We ran r2SCAN+U on orthorhombic ZnCrO(AsO4) (Pnma) and found that its volume is 12.0 Å³ per atom.
We ran r2SCAN on CaYAgSe3 (P21/m) and found that its nearest neighbours (Ag–Se) is 2.63 Å, its nearest neighbours (Y–Se) is 2.87 Å and its nearest neighbours (Ca–Se) is 3.02 Å.
We ran r2SCAN on Co2Ga2Sn (P-3m1) and found that its net moment is 0.00 μB per atom.
We ran r2SCAN on hexagonal Y3Mg2Cu3 (P63/mcm) and found that its electrons per atom (filled shells, Y 4d) is 2.4, its band centre from the Fermi level (filled shells, Y 4d) is -1.67 eV, its electrons per atom (filled shells, Cu 3d) is 9.7 and its band centre from the Fermi level (filled shells, Cu 3d) is -3.25 eV.